First-principles data

Within r²SCAN+rVV10, tetragonal RbBaPaS4 (space group I4mm, #107) is found to have a number of electrons in occupied 4p states per Rb atom of 6.0, a band center ε_4p − E_VBM of occupied Rb states of -9.95 eV, a number of electrons in occupied 5p states per Ba atom of 6.0, a band center ε_5p − E_VBM of occupied Ba states of -12.67 eV, a number of electrons in occupied 6d states per Pa atom of 2.9 and a number of electrons in occupied 5f states per Pa atom of 1.7. tetragonal LaYMn4Ge4 (space group P4/mmm, #123) was studied in r2SCAN, where its number of electrons in occupied 5d states per La atom equals 2.2, its centre of gravity of the occupied La 5d states with respect to the Fermi energy equals -2.75 eV, its number of electrons in occupied 4f states per La atom equals 0.2, its centre of gravity of the occupied La 4f states with respect to the Fermi energy equals -1.75 eV, its number of electrons in occupied 4d states per Y atom equals 2.1 and its centre of gravity of the occupied Y 4d states with respect to the Fermi energy equals -2.79 eV. triclinic C16H17F3N2O2 (space group P-1, #2) was studied in r²SCAN+rVV10, where its number of electrons in occupied 2p states per C atom equals 2.7, its band center ε_2p − E_VBM of occupied C states equals -5.28 eV, its number of electrons in occupied 1s states per H atom equals 0.7, its band center ε_1s − E_VBM of occupied H states equals -5.59 eV, its number of electrons in occupied 2p states per O atom equals 4.6 and its band center ε_2p − E_VBM of occupied O states equals -3.54 eV. tetragonal HgBeTe2 (space group P-4m2, #115) was studied in r²SCAN+rVV10, where its number of electrons in occupied 5d states per Hg atom equals 10, its band center ε_5d − E_VBM of occupied Hg states equals -7.23 eV, its number of electrons in occupied 5s states per Te atom equals 1.7, its band center ε_5s − E_VBM of occupied Te states equals -11.59 eV, its number of electrons in occupied 5p states per Te atom equals 4.5 and its band center ε_5p − E_VBM of occupied Te states equals -2.87 eV. C14H14O3S (space group P-1) was studied in r²SCAN+rVV10, where its number of electrons in occupied 3p states per S atom equals 1.7 and its band center ε_3p − E_VBM of occupied S states equals -6.67 eV. Within r²SCAN+U, monoclinic Y2ZnMnO6 (space group P2_1/c, #14) is found to have a number of electrons in occupied 2p states per O atom of 5.0 and a band center ε_2p − E_VBM of occupied O states of -2.23 eV. Within r²SCAN+rVV10, orthorhombic Sr2HgP2 (space group Cmc2_1, #36) is found to have a number of electrons in occupied 5d states per Hg atom of 9.9, a band center ε_5d − E_VBM of occupied Hg states of -7.32 eV, a number of electrons in occupied 3p states per P atom of 4.7 and a band center ε_3p − E_VBM of occupied P states of -1.75 eV. MgF2·2H2O (space group C2/m) was studied in r²SCAN+rVV10, where its number of electrons in occupied 2p states per O atom equals 5.1, its band center ε_2p − E_VBM of occupied O states equals -3.19 eV, its number of electrons in occupied 1s states per H atom equals 0.3, its band center ε_1s − E_VBM of occupied H states equals -6.35 eV, its number of electrons in occupied 2p states per F atom equals 5.8 and its band center ε_2p − E_VBM of occupied F states equals -2.51 eV. tetragonal SrRhPdSn2 (space group P4/nmm, #129) was studied in r2SCAN, where its number of electrons in occupied 4d states per Rh atom equals 8.6, its centre of gravity of the occupied Rh 4d states with respect to the Fermi energy equals -2.30 eV, its number of electrons in occupied 4d states per Pd atom equals 9.4, its centre of gravity of the occupied Pd 4d states with respect to the Fermi energy equals -3.21 eV, its number of electrons in occupied 5s states per Sn atom equals 1.5 and its centre of gravity of the occupied Sn 5s states with respect to the Fermi energy equals -7.68 eV. monoclinic Cu2HgSnTeSe3 (space group Cm, #8) was studied in r²SCAN+rVV10, where its number of electrons in occupied 3d states per Cu atom equals 9.8, its centre of gravity of the occupied Cu 3d states with respect to the Fermi energy equals -2.17 eV, its number of electrons in occupied 5d states per Hg atom equals 10, its centre of gravity of the occupied Hg 5d states with respect to the Fermi energy equals -7.36 eV, its number of electrons in occupied 5s states per Sn atom equals 1.4 and its centre of gravity of the occupied Sn 5s states with respect to the Fermi energy equals -8.47 eV. orthorhombic Ru5Al6Ge (space group Immm, #71) was studied in r2SCAN, where its number of electrons in occupied 4p states per Ge atom equals 2.7 and its centre of gravity of the occupied Ge 4p states with respect to the Fermi energy equals -4.95 eV. Rh2ZnGa (space group P4/mmm) was studied in r2SCAN, where its number of electrons in occupied 4p states per Ga atom equals 2.2 and its centre of gravity of the occupied Ga 4p states with respect to the Fermi energy equals -4.21 eV.